Y4NbN5 (I4), (100) surface, 11.2 Å film by PET-OMAD-S (machine-learned potential) (remark: doubtful) => surface energy σ 1.70 J/m2